Computed values

hybrid DFT (HSE06) run on Sn on Si's site near the interface of SiO2 on Si3N4, 1.2 Å into the amorphous SiO2 from interface 2, at a site bonded to 1 N + 3 O (remark: one site in one model; this method missed its lab check) finished: energy of the vertical 0 → -1 charge transition level measured from the valence band edge of amorphous Si3N4 = 4.23 eV, energy gained by relaxing the defect in charge state -1 from the geometry of charge state 0 = 1.63 eV, energy of the vertical -1 → 0 charge transition level measured from the valence band edge of amorphous Si3N4 = 0.97 eV, energy gained by relaxing the defect in charge state 0 from the geometry of charge state -1 = 1.63 eV, ΔQ = (Σ mi ΔR_i²)^½ between charge states 0 and -1 = 5.1 amu^½ Å